Simulation summary

Sn2Ta2O7 (space group P2/c), N on O's site
functional: r²SCAN+rVV10, against HSE06's band edges
defect's acceptor level, above the valence-band top: 0.83 eV
defect's deepest level, from the nearer band edge: 0.83 eV

Al3I6Sb (space group Cm), beryllium dopant on an aluminum site
functional: r²SCAN+rVV10, against HSE06's band edges
defect's acceptor level, above the valence-band top: 0.46 eV
defect's deepest level, from the nearer band edge: 0.46 eV
peak energy of the acceptor's emission: 1.07 eV
defect's classical barrier to capture: 0.57 eV